DFT results

According to r2SCAN, Mg8IrAg2 (Immm) has a formation energy per atom of -0.18 eV per atom. At the r²SCAN+rVV10 level, Ba2CdO2I2 (C2/m) shows a formation energy per atom of -2.17 eV per atom. At the r2SCAN level, La3Cu6Ga5 (Immm) shows a formation energy per atom of -0.41 eV per atom. At the r²SCAN+rVV10 level, C10H12ClN3O3S (Cc) shows a formation energy per atom of -0.24 eV per atom. According to r2SCAN, tin (P6_3/mmc) has a formation energy per atom of 0.25 eV per atom. Experiment gives Sn (grey, Fd-3m) a formation enthalpy of -2.09 kJ/mol (298 K, relative to white Sn). According to r²SCAN+rVV10, La4IrPTe2 (P2/m) has a formation energy per atom of -1.58 eV per atom. At the r2SCAN level, Ti3Zn3N (Fd-3m) shows a formation energy per atom of -0.81 eV per atom. At the r2SCAN level, PdCuAuIn (F-43m) shows a formation energy per atom of -0.26 eV per atom.